Simulation summary

compound  case  functional  mean length of the bonds involved in the stretch [angstrom]
α-cristobalite SiO2(101) with 4.9 single silanols per nm²  band of the O-H stretch of OH bonded to Hf (the 2nd highest in wavenumber of 3 such; one mode per cell) at the reacting site before the step Hf-O-H* + TiCl4 → Hf-O-TiCl3* + HCl (earlier: HfCl4 binds at O-H and loses Cl as HCl, then H2O replaces the grafted group's Cl with OH, releasing HCl (three times)), 1.6 nm² cell  rev-vdW-DF2  0.969